Compound, Symmetry, System, Method, Result
BaMnP2Se8(10-10) surface, "P-3, #147", 5.3 Å thick film, HISS, highest spin moment of any atom 4.234 Bohr magnetons
CaLa, -, "thin film exposing the (110) face, ≈10-Å-thick layer, film plane {100} in the underlying cubic frame, outermost Ca exchanged for Li", DFT (PBEsol), density of states within about 0.2 eV of the Fermi energy 1.381 states/eV per atom